First-principles data

At the DFT (PBEsol) level, HfNbCr2Mo4 in P4/mmm, #123 (+2% uniaxial strain along [001]) shows an E_strained − E_unstrained of 5.329 meV atom⁻¹ and a uniaxial normal stress (compression negative) of 5.813 GPa. According to SevenNet-l3i5 (machine-learned potential), Fe6CoPt in P4/mmm (-1.2% uniaxial strain along [110]) has an E_strained − E_unstrained of 0.459 meV atom⁻¹ and a uniaxial normal stress (compression negative) of -1.045 GPa. According to DFT (r2SCAN), FeSi-type RuSi (+1.5% biaxial strain in the (001) plane, other dimensions held) has an E_strained − E_unstrained of 8.519 meV atom⁻¹ and an avg. in-plane stress (+ = tension) of 6.701 GPa. At the DFT (PBE) level, TiSiO4 in P6_3mc, #186 (+1% biaxial strain in the (0001) plane, other dimensions held) shows an E_strained − E_unstrained of 3.130 meV atom⁻¹ and an avg. in-plane stress (+ = tension) of 2.345 GPa. At the MACE-MPA-0 (machine-learned potential) level, LiPt2Sn in P6_3/mmc, #194 (+1.5% biaxial strain in the (0001) plane, other dimensions held) shows an E_strained − E_unstrained of 6.735 meV atom⁻¹ and an avg. in-plane stress (+ = tension) of 3.811 GPa. According to DFT (LDA), Ta3TiC4 in Pmmm, #47 (+3% uniaxial strain along [010], other dimensions held) has an E_strained − E_unstrained of 21.27 meV atom⁻¹ and a uniaxial normal stress (compression negative) of 20.41 GPa. At the PBE+D3(BJ) level, Sb2STe2 in C2/m (+2.25% shear strain between [010] and [100]) shows an E_strained − E_unstrained of 1.014 meV atom⁻¹ and a tangential stress of 0.488 GPa. At the DFT (PBEsol) level, SiO2 in P6_522, #179 (-0.75% uniaxial strain along [0001]) shows an E_strained − E_unstrained of 0.313 meV atom⁻¹ and a uniaxial normal stress (compression negative) of -0.630 GPa. According to PET-MAD-S 1.6 (machine-learned potential), Zr2NbN3 in P-3m1, #164 (+2% biaxial strain in the (0001) plane) has an E_strained − E_unstrained of 10.40 meV atom⁻¹ and an avg. in-plane stress (+ = tension) of 7.411 GPa. At the MACE-MPA-0 (machine-learned potential) level, sudburyite (PdSb) in P63/mmc (+1.5% biaxial strain in the (10-10) plane) shows an E_strained − E_unstrained of 3.055 meV atom⁻¹ and an avg. in-plane stress (+ = tension) of 1.513 GPa. At the rev-vdW-DF2 level, Ge2As2Te5 in P-3m1 (+2.4% biaxial strain in the (0001) plane, other dimensions held) shows an E_strained − E_unstrained of 11.13 meV atom⁻¹ and an avg. in-plane stress (+ = tension) of 2.523 GPa. At the PET-OMat-S+D3(BJ) (machine-learned potential) level, ordered W0.5Mo0.5O2 in P-6m2, #187 (-2% biaxial strain in the (0001) plane) shows an E_strained − E_unstrained of 21.91 meV atom⁻¹ and an avg. in-plane stress (+ = tension) of -15.58 GPa. According to DFT (PBEsol), ordered Cd0.5Zn0.5S0.5Se0.5 in Pmc2_1, #26 (+1.2% uniaxial strain along [010]) has an E_strained − E_unstrained of 0.579 meV atom⁻¹ and a uniaxial normal stress (compression negative) of 0.754 GPa. At the DFT (r2SCAN) level, ordered Hf0.5Zr0.5WP2 in Pmm2, #25 (-1.5% biaxial strain in the (010) plane) shows an E_strained − E_unstrained of 7.857 meV atom⁻¹ and an avg. in-plane stress (+ = tension) of -5.207 GPa. According to PET-OMAD-S (machine-learned potential), CdZn2O3 in Imm2, #44 (+1.5% biaxial strain in the (100) plane) has an E_strained − E_unstrained of 3.449 meV atom⁻¹ and an avg. in-plane stress (+ = tension) of 2.807 GPa. At the DFT (PBEsol) level, ordered Ga0.5Al0.5N in P3m1, #156 (+1% biaxial strain in the (0001) plane) shows an E_strained − E_unstrained of 2.947 meV atom⁻¹ and an avg. in-plane stress (+ = tension) of 4.252 GPa. At the CHGNet 0.3.0 (machine-learned potential) level, LaCeO3 in P3m1, #156 (+2.4% biaxial strain in the (0001) plane, other dimensions held) shows an E_strained − E_unstrained of 15.32 meV atom⁻¹ and an avg. in-plane stress (+ = tension) of 5.712 GPa. According to PET-OMAD-S (machine-learned potential), Co3NiSi8 in C2/m, #12 (+1% uniaxial strain along [010], other dimensions held) has an E_strained − E_unstrained of 1.185 meV atom⁻¹ and a uniaxial normal stress (compression negative) of 3.008 GPa. According to MACE-MPA-0 (machine-learned potential), ordered YTa0.5Nb0.5O4 in C2, #5 (-2.4% uniaxial strain along [100]) has an E_strained − E_unstrained of 4.077 meV atom⁻¹ and a uniaxial normal stress (compression negative) of -4.419 GPa. At the PET-MAD-S 1.6 (machine-learned potential) level, ordered Cd0.5Hg0.5S in P3m1, #156 (+2% uniaxial strain along [0001], other dimensions held) shows an E_strained − E_unstrained of 2.731 meV atom⁻¹ and a uniaxial normal stress (compression negative) of 1.706 GPa. At the PET-MAD-S 1.6 (machine-learned potential) level, Hf4CN3 in Cmmm (+3% uniaxial strain along [100], other dimensions held) shows an E_strained − E_unstrained of 12.77 meV atom⁻¹ and a uniaxial normal stress (compression negative) of 11.22 GPa. At the GFN1-xTB (tight binding) level, Sn5SiGe6 in P31m, #157 (+2% biaxial strain in the (0001) plane) shows an E_strained − E_unstrained of 7.989 meV atom⁻¹ and an avg. in-plane stress (+ = tension) of 2.338 GPa. According to Stillinger-Weber (force field), wurtzite CdS in P6_3mc, #186 (+1.5% biaxial strain in the (0001) plane) has an E_strained − E_unstrained of 4.715 meV atom⁻¹ and an avg. in-plane stress (+ = tension) of 1.985 GPa. According to MACE-MPA-0 (machine-learned potential), ω-Ti (+1.6% biaxial strain in the (11-20) plane) has an E_strained − E_unstrained of 5.649 meV atom⁻¹ and an avg. in-plane stress (+ = tension) of 3.292 GPa. According to PET-OMat-S+D3(BJ) (machine-learned potential), ordered In0.25Ga0.75Se0.625S0.375 in P3m1, #156 (-2.25% biaxial strain in the (0001) plane) has an E_strained − E_unstrained of 8.774 meV atom⁻¹ and an avg. in-plane stress (+ = tension) of -2.648 GPa. According to DFT (PBEsol), a two-dimensional crystal of ordered GaSe0.5S0.5 (-2% biaxial strain in its plane) has an E_strained − E_unstrained of 8.361 meV atom⁻¹ and a mean normal membrane stress (tension positive) of -2.223 N/m. At the PET-OMat-S (machine-learned potential) level, MoAg in Cmmm, #65 (-1.6% biaxial strain in the (100) plane) shows an E_strained − E_unstrained of 0.752 meV atom⁻¹ and an avg. in-plane stress (+ = tension) of -0.056 GPa. According to Stillinger-Weber (force field), Hg4ZnSe5 in R3m (+2% uniaxial strain along [0001], other dimensions held) has an E_strained − E_unstrained of 2.691 meV atom⁻¹ and a uniaxial normal stress (compression negative) of 1.602 GPa. According to PET-MAD-S 1.6 (machine-learned potential), TiNbN2 in P4/mmm, #123 (-1.5% biaxial strain in the (001) plane) has an E_strained − E_unstrained of 9.610 meV atom⁻¹ and an avg. in-plane stress (+ = tension) of -10.48 GPa. At the DFT (PBE) level, Lu3CuS3Te2 in P-62m, #189 (+3% biaxial strain in the (10-10) plane, other dimensions held) shows an E_strained − E_unstrained of 14.73 meV atom⁻¹ and an avg. in-plane stress (+ = tension) of 2.179 GPa. At the RPBE level, hexagonal-diamond Ge in P63/mmc (+3% uniaxial strain along [11-20], other dimensions held) shows an E_strained − E_unstrained of 7.339 meV atom⁻¹ and a uniaxial normal stress (compression negative) of 3.183 GPa. At the PET-MAD-S 1.6 (machine-learned potential) level, K2HF in P4/mmm, #123 (+3% biaxial strain in the (110) plane) shows an E_strained − E_unstrained of 6.268 meV atom⁻¹ and an avg. in-plane stress (+ = tension) of 1.523 GPa.